Calculations on Nb$_2$TaW$_3$ (C2/m) with r2SCAN yield a ρ$_{calc}$ of 15.09 g/cm³, a mean nearest-neighbour distance of 2.752 Å, a lattice constant a of 6.448 Å, a b-axis length of 9.140 Å, a cell parameter along the c axis of 7.047 Å and a conventional-cell β of 103.3 deg.